First-principles data

r2SCAN meta-GGA predicts that an O atom (bonded to 3 In at 2.05 to 2.34 Å) in amorphous phase of InGaZnO₄ (3 K/ps quench) (defect-free, melt-quenched sample 4) (remark: such values missed their lab check; a learned potential made the glass) has a ¹⁷O quadrupolar coupling constant C_Q of 3.52 MHz and an asymmetry ηQ of the quadrupole coupling tensor of 0.48.